Calculated properties

LAK predicts that interstitial N in a stack of monoclinic HfO2(010) between TiN(001) electrodes (2.1 Å from the electrode's outer plane at interface 1, 9.4×10¹³ per cm²) (remark: one site in one model; the defect moves or rebonds away from this site; includes a wider rearrangement of the stack; not checked against measurements) has a formation energy at the electrode's Fermi level (against N2 molecules) of -3.53 eV.